cadmium manganese iodide Cd₅Mn₃I₁₆ in C2 by r²SCAN+rVV10 => largest site-resolved magnetic moment 4.55 μB, magnetisation μ_0M 0.00 T, energy of the lowest non-ferromagnetic order relative to the ferromagnetic state -2 meV per magnetic atom
Zr₂Ni₇ intermetallic in C2/m by GGA-PBE => calculated electronic band gap 0.00 eV
ZrNi2Cu in Pmmn by r²SCAN => net magnetization 0.00 μB/atom
gadolinium tantalum beryllium boride GdTa₂BeB₅ in P6₃/mmc by PBEsol, fully quasi-harmonic => PBEsol orientation-averaged coefficient of linear thermal expansion α at 300 K in the full quasiharmonic approximation 5.6 ×10⁻⁶ K⁻¹